Compound, Space group, System, Theory, Average nearest-neighbor distance ⟨dNN⟩ [Å], Slab thickness between the outermost nuclei [Å], Shortest interatomic contact [Å]
C4NbTa2V, #166, "(11-20) face, 4.6 Å slab", r2SCAN meta-GGA, 2.117, 3.186, 1.981